Computed values

Q: What does r2SCAN+rVV10 give for the Cs$_4$PtN$_6$ (321) surface (I$\bar{4}$2d)?
A: The surface energy is 0.3 J/m^2.

Task: estimate the r2SCAN+rVV10 result for the Be$_4$As$_2$S (103) surface (I$\bar{4}$m2).
Answer: surface energy 0.8 J/m^2